Q: What does DFT (PBE) give for ScBN2 [Cm]?
A: The mass density is 2.995 g/cm3, the average nearest-neighbor distance ⟨dNN⟩ is 1.572 angstrom, the a-axis length is 10.01 angstrom, the length of lattice vector b is 3.077 angstrom, the c is 7.483 angstrom and the β (conventional cell) is 126.2 degrees.

Q: What does rVV10 give for GaB2N2Sb [Cm]?
A: The mass density is 3.436 g/cm3, the average nearest-neighbor distance ⟨dNN⟩ is 1.594 angstrom, the a-axis length is 6.844 angstrom, the length of lattice vector b is 7.600 angstrom, the c is 4.953 angstrom and the β (conventional cell) is 115.2 degrees.